DFT results

1. OH⁺ + Zn + 2e⁻ fragmentation channel of gas-phase Zn(OH) under electron ionization: B2GP-PLYP-D3(BJ)//ωB97X-D3(BJ) (remark: not checked against measurements) thermochemical threshold energy at 0 K 14.73 eV
2. the gas-phase dissociative ionization e⁻ + Sr(O2CH)2 → Sr(O2CH) + O2CH⁺ (rearranged) + 2 e⁻: ωB97M-V//ωB97X-D3(BJ) (remark: not checked against measurements) thermochemical threshold energy at 0 K 13.18 eV
3. the gas-phase ion-pair formation e⁻ + BCl(NMe2) → B(NMe2)⁺ + Cl⁻ + e⁻: CCSD(T)//ωB97X-D3(BJ) (remark: not checked against measurements) thermochemical threshold energy at 0 K 8.54 eV
4. gas-phase dissociative electron attachment e⁻ + SiHMe2Cl → SiHMe2⁻ + Cl: PBE0-D3(BJ)//ωB97X-D3(BJ) (remark: not checked against measurements) thermochemical threshold energy at 0 K 4.03 eV